First-principles data

compound  theory  remark  φBn [eV]  φBp [eV]
ThIr₅(0001) [P6/mmm]/InSe(0001) [R3m]  r²SCAN+rVV10 with HSE06 band edges  this method failed a lab check: a barrier's change between two metals on one substrate  0.418  0.706